Simulation summary

| compound | symmetry | case | method | remark | result |
|---|---|---|---|---|---|
| bulk GaAs (F-43m) in which 1.56% of the arsenic sites are occupied by antimony (impurity density 3.4×10²⁰ cm⁻³) | - | periodic neutral impurities, r2SCAN lattice of the undoped host, spin-orbit coupling neglected | r²SCAN | not checked against measurements | host-core-aligned shift of the valence band maximum (VBM) with doping 0.023 eV; unfolded weight at the valence band edge E_v 99 %; fraction of the valence band edge state on antimony 3.4 %; shift of the conduction band minimum on doping, referenced to the host atomic cores 0.019 eV; unfolded spectral weight of the conduction band minimum 98 %; Sb character at the bottom of the conduction band 0.4 % |
| amorphous In-Ga-O with In:Ga = 1:5 | - | Ga atom (neighbours O at 1.82, 1.84 and 1.87 Å; H at 1.58 Å; nearest metal Ga at 3.02 Å; 1.58 Å from the defect) at an O vacancy holding one H (charge +1; as H on metal; the missing O was bonded to 3 Ga; nearest metals Ga at 1.5 Å, Ga at 1.9 Å, Ga at 3.4 Å, Ga at 3.6 Å and Ga at 3.6 Å) | r²SCAN | not checked against measurements; a learned potential made the glass; includes a lasting rearrangement of the glass; without the cell's charged background, about 0.2 eV higher per unit of positive charge; with the core hole its sign may differ | initial-state Ga 1s core-level shift (CLS) from the mean Ga binding energy in the defect-free film 0.43 eV; initial-state Ga 1s core-level shift (CLS) from the same atom's binding energy in the pristine structure 0.07 eV |
| protonolysis reaction GaF3(g) + H2O2(g) → Ga(OOH)F2(g) + HF(g) | - | - | ωB97M-V//ωB97X-D3(BJ) | - | ΔH_rxn at 298 K 24.8 kJ mol⁻¹; Δ_rG(100 °C, 1 bar) 27.8 kJ mol⁻¹; Δ_rG(200 °C, 1 bar) 28.5 kJ mol⁻¹; Δ_rG(300 °C, 1 bar) 29.1 kJ mol⁻¹; Δ_rG(400 °C, 1 bar) 29.5 kJ mol⁻¹ |
| partially F-terminated AlN(0001) (three F to every four top Al atoms) | - | surface Al atom (bonded to 3 N, and to N of the adsorbate; 1.6 Å below the adsorbate-free surface's top heavy atom; one of 2 alike) beside intact adsorbed Hf(NMe2)4, θ = 1.00 nm⁻² | HSE06 ΔSCF on r²SCAN+rVV10 geometries | its lab check passed, but had no case like this; the slab has an unscreened polarization field; partly dissociated, with a bond stretched by over 18%; the slab's own field lowers the top's lines by roughly 0.55 eV against the substrate's; its calibration, in a metal, may not carry over; a bond of the surface opens | Al 2p3/2 binding energy (referenced to the vacuum level of the adsorbate-free surface, calibrated to one measured line) 80.13 eV |
| Ta2N (ditantalum nitride) | P-31m | Ar interstitial (Ar(i)), most favorable site, Ar coordination: 6 Ta + 6 N, host Ta off-lattice | r²SCAN | rough, from a coarse k-mesh | defect relaxation volume 17.6 Å³ |
| ScAl | Pm-3m | anti-site disordering, long-range order parameter S = 0.75 (S = 1 fully ordered, S = 0 fully random), ferromagnetic starting moments | r²SCAN on PBEsol geometries | this functional tends to overestimate metals' moments; relaxed without spin | average local moment magnitude 0.03 Bohr magnetons; largest absolute magnetic moment on any atom 0.40 Bohr magnetons |
| amorphous In-Zn oxide (In:Zn = 1:1) | - | In atom (bonded to 6 O at 2.13 to 2.29 Å), defect-free, quenched sample 5 | HSE06 on r²SCAN geometries | such values missed their lab check, which had only other elements; a learned potential made the glass; the sign means little, as η is near 1 | C_Q (e²qQ/h) of ¹¹⁵In 179 MHz |
| outward O diffusion at the Mo/Si-terminated (110) facet of tetragonal MoSi2 | - | 1.9 O/nm², subsurface (≤ 2.15 Å deep) → surface, most stable site of each | BEEF-vdW on rescaled rev-vdW-DF2 geometries | not checked against measurements; a host atom moved far off its site | overall activation energy (no ZPE) 0.00 eV |
| single Co adatom on β-Si3N4(10-10) with 4.5 NH2 and 4.5 NH per nm² | - | no chemical reaction with the support | r²SCAN+rVV10 | this method missed its lab check; may include a change of the surface itself | energy released on adsorbing a free atom from vacuum (positive if exothermic) 1.38 eV |
| 3C-SiC | F-43m | Cu on C's site, neutral, 3 unpaired electrons | r²SCAN | - | isotropic on-site force constant of Cu 18.7 eV/Å² |
| amorphous Ga-Zn oxide (Ga:Zn = 1:2) | - | O atom (bonded to 1 Ga and 3 Zn at 1.88 to 2.09 Å), defect-free, quenched sample 3 | HSE06 on r²SCAN geometries | such values missed their lab check; a learned potential made the glass | C_Q(¹⁷O) -2.69 MHz |
| α-cristobalite SiO2(101) with a single-silanol density of 4.9 nm⁻² | - | reaction O-BH2* + NH3 → O-BH(NH2)* + H2 (co-reactant's ligand exchange; following O-H* + BH3 → O-BH2* + H2; the grafted B is bonded to one O of the surface), cell area 1.63 nm² | r²SCAN+rVV10 | - | ZPE(TS) − ZPE(adsorbed reactants) -0.14 eV; ZPE contribution to the barrier height measured from the separated reactants 0.07 eV; ΔZPE of adsorption prior to reaction 0.21 eV; zero-point energy correction to the reaction energy (separated reactants to separated products) -0.11 eV |